[HISS] rutile TiO2 [P4_2/mnm, tetragonal], Cr-on-Ti substitution (Cr_Ti), spin state with total moment 1 μB for defect charge +1 and 2 μB for defect charge 0 (remark: depends on the cell's size; such values missed their lab check): E(q = +1, R_eq of q = 0) − E(q = +1, R_eq of q = +1) = 1.10 eV, HR factor, q = +1, starting at the q = 0 geometry = 23, ħΩ (charge +1, +1/0 configuration coordinate) = 42 meV, E(q = 0, R_eq of q = +1) − E(q = 0, R_eq of q = 0) = 1.22 eV, HR factor, q = 0, starting at the q = +1 geometry = 30, ħΩ (charge 0, +1/0 configuration coordinate) = 35 meV
[LC-ωPBE-D3(BJ)/SMD//B3LYP-D4] aqueous cleavage of the Si-H bond in SiH(NH2)2-H (cluster model of H-rich nitride or polysilazane) by HF2⁻, 3 additional explicit water molecules, 1 M etchant, associative mechanism (remark: this method missed its lab check; probably overstates the barrier, as another protonated group would leave first): effective activation Gibbs energy at 25 °C (maximum rise above the lowest preceding minimum, reactants included) = 90.4 kJ/mol, log₁₀(k_TST/s⁻¹) per bond (25 °C, [etchant] = 1 M) = -3.0
[ωB97X-D3(BJ)] bimolecular oxidative-addition reaction between RhH(CO)3(g) and CH3CH2I(g) producing RhH(C2H5)I(CO)3(g): q_Hirshfeld(Rh) in the first reactant = 0.07 e, length of the carbon–iodine bond that reacts in the second reactant = 2.13 angstrom, Mayer bond order of the reacting C-I bond in the second reactant = 1.03, Hirshfeld partial charge on C at the reaction site of the second reactant = -0.08 e
[r2SCAN+rVV10] amorphous La2Si2O7, reaction La-O + HCl → La-Cl + H-O of one molecule with one La-O bond, at one 2.41 Å bond picked for a low transition state, with the attacked La bonded to 7 O, and the leaving O to 1 Si and 2 La at angles of 97° and 121° to the bond (remark: this method missed its lab check on reaction energies; a learned potential made the glass; other bonds change too; the search is unsure in glasses with a metal; the molecule falls apart with no barrier; the attacked bond doesn't fully break): Gibbs energy of reaction Δ_rG (25 °C, all partial pressures 1 bar) = -0.88 eV, Gibbs energy of reaction Δ_rG (400 °C, all partial pressures 1 bar) = -0.31 eV, Gibbs energy of reaction Δ_rG (900 °C, all partial pressures 1 bar) = 0.42 eV